First-principles data

When trigonal MgAu6Zn2 (P-3m1) is calculated with DFT (r2SCAN), the Au-5d N(E_F) per eV per Au atom is 0.067 and the Zn-3d N(E_F) per eV per Zn atom is 0.006.

We ran DFT (r2SCAN) on tetragonal Mg4Pt15In (P4/mmm) and found that its Pt-5d N(E_F) per eV per Pt atom is 0.91, its In-5s N(E_F) per eV per In atom is 0.17 and its In-5p N(E_F) per eV per In atom is 0.14.

When Ba2GaSb2 (C2/m) is calculated with r2SCAN+rVV10, the Ba-5d N(E_F) per eV per Ba atom is 0.58, the Ga-4s N(E_F) per eV per Ga atom is 0.19, the Ga-4p N(E_F) per eV per Ga atom is 0.51, the Sb-5s N(E_F) per eV per Sb atom is 0.025 and the Sb-5p N(E_F) per eV per Sb atom is 0.50.

We ran DFT (r2SCAN) on tetragonal ZrNi2Pt (I-4m2) and found that its Zr-4d N(E_F) per eV per Zr atom is 0.31, its Ni-3d N(E_F) per eV per Ni atom is 0.54 and its Pt-5d N(E_F) per eV per Pt atom is 0.26.